- silicon-I, Se(Si)–Ni(i) center, global-minimum configuration found for each charge state: HSE06 hybrid DFT (remark: it may have changed its form) change in defect formation energy at -2% biaxial strain in the (001) plane, most favorable orientation, charge state 0 -90 meV